Calculated properties

- OH-covered SiO2 (101) surface (α-cristobalite model) with 4.9 (Si-O)3Si-OH groups per nm², etch step (*NH)(*O)2SiF + H2O(g) → (*O)2SiF(OH)···*NH2 (H2O adding across the Si-N back bond; NH in place of one of the site's O neighbours), surface unit cell of 1.63 nm²: transition-state theory on HSE06-D3(BJ)//r2SCAN+rVV10 (remark: r2SCAN+rVV10 missed its lab check on barriers) log10 of the rate of crossing the barrier in s⁻¹ (from the gas at 1 Torr, per free site, 25 °C) -13.6, log10 of the rate of crossing the barrier in s⁻¹ (from the gas at 1 Torr, per free site, 250 °C) -7.0, log10 of the rate of crossing the barrier in s⁻¹ (from the gas at 1 Torr, per free site, 600 °C) -3.4, log10 of the rate constant of crossing the barrier in s⁻¹ (from the adsorbed state, 25 °C) -13.0, log10 of the rate constant of crossing the barrier in s⁻¹ (from the adsorbed state, 250 °C) -2.3, log10 of the rate constant of crossing the barrier in s⁻¹ (from the adsorbed state, 600 °C) 3.3